r²SCAN on HSE06 geometries gives Cl on O's site next to Y on Zr's site in monoclinic ZrO2 (P21/c) (charge +1, spin 1/2, on the O site with 3 Zr at a mean 2.09 Å, about C1 symmetry, nucleus: Zr with 7 O at 2.04 to 2.28 Å, 2.21 Å from the atom with the most spin) (remark: this charge is never the stable one; the isotropic part lacks core polarization; in a test radical the isotropic part was over 25% off the all-electron value) a ⁹¹Zr anisotropic hyperfine coupling constant b (A∥ = a + 2b) of 0.48 MHz.